First-principles data

At the HSE06 (relaxed in HSE06) level, the N_O defect in amorphous InGaZnO4 with a low mass density of 5.24 g cm⁻³ (at an O site originally bonded to Ga at 1.80 Å, Ga at 1.87 Å, Zn at 1.95 Å) (remark: a learned potential made the glass; not checked against measurements, and a related check on crystals missed; one site in one model) shows a donor ionization energy (1+/0) of 1.49 eV, a charge-state transition level (0/1-) under the CBM of 0.59 eV, a charge-state transition level (1+/1-) referenced to the VBM of 1.35 eV, a charge-state transition level (1+/0) referenced to the VBM of 0.89 eV and an acceptor ionization energy (0/1-) of 1.80 eV.